Task: estimate the r2SCAN+rVV10 result for SrIn2As2 (space group P63/mmc) (600 K).
Answer: frequency below which heat is carried (50%) 46 cm-1 and frequency below which heat is carried (90%) 112 cm-1

Q: What does DFT (r2SCAN) give for CeRu4As12 (space group Im-3) (300 K)?
A: The frequency below which heat is carried (50%) is 81 cm-1 and the frequency below which heat is carried (90%) is 184 cm-1.

Task: estimate the DFT (r2SCAN) result for Cs2AlP3O10 (space group P21/c) (300 K).
Answer: frequency below which heat is carried (50%) 33 cm-1 and frequency below which heat is carried (90%) 297 cm-1

Q: What does DFT (r2SCAN) give for ferroelectric PbBi2Nb2O9 (300 K)?
A: The frequency below which heat is carried (50%) is 121 cm-1 and the frequency below which heat is carried (90%) is 514 cm-1.

Task: estimate the DFT (r2SCAN) result for Ca2AlTiSi2O9F (space group P1) (300 K).
Answer: frequency below which heat is carried (50%) 110 cm-1 and frequency below which heat is carried (90%) 332 cm-1

Task: estimate the DFT (r2SCAN) result for Mg3TeO6 (space group R-3) (300 K).
Answer: frequency below which heat is carried (50%) 82 cm-1 and frequency below which heat is carried (90%) 176 cm-1

Task: estimate the r2SCAN+U result for orthoferrite SmFeO3 (space group Pnma) (300 K).
Answer: frequency below which heat is carried (50%) 64 cm-1 and frequency below which heat is carried (90%) 220 cm-1

Q: What does r2SCAN+rVV10 give for Pt2Te3 (space group R-3m) (300 K)?
A: The frequency below which heat is carried (50%) is 56 cm-1 and the frequency below which heat is carried (90%) is 92 cm-1.

Task: estimate the r2SCAN+U result for Ca5VO6 (space group C2/m) (300 K).
Answer: frequency below which heat is carried (50%) 93 cm-1 and frequency below which heat is carried (90%) 237 cm-1

Q: What does r2SCAN+rVV10 give for BaCl2 (space group P-62m) (at 300 K)?
A: The frequency below which heat is carried (50%) is 35 cm-1 and the frequency below which heat is carried (90%) is 108 cm-1.

Task: estimate the r2SCAN+rVV10 result for Ba2MgGa2As4 (space group C2/m) (at 300 K).
Answer: frequency below which heat is carried (50%) 38 cm-1 and frequency below which heat is carried (90%) 114 cm-1

Task: estimate the DFT (r2SCAN) result for Dy3CuGeS7 (space group P63) (300 K).
Answer: frequency below which heat is carried (50%) 36 cm-1 and frequency below which heat is carried (90%) 76 cm-1

Task: estimate the r2SCAN+rVV10 result for Ba2TeSe (space group R-3m) (600 K).
Answer: frequency below which heat is carried (50%) 49 cm-1 and frequency below which heat is carried (90%) 86 cm-1

Q: What does r2SCAN+rVV10 give for ZnInGeAs3 (space group Cm) (600 K)?
A: The frequency below which heat is carried (50%) is 41 cm-1 and the frequency below which heat is carried (90%) is 103 cm-1.

Q: What does r2SCAN+rVV10 give for ScP2S6 (space group R3) (600 K)?
A: The frequency below which heat is carried (50%) is 41 cm-1 and the frequency below which heat is carried (90%) is 85 cm-1.

Task: estimate the DFT (r2SCAN) result for Y3GaS6 (space group Cmc21) (300 K).
Answer: frequency below which heat is carried (50%) 46 cm-1 and frequency below which heat is carried (90%) 103 cm-1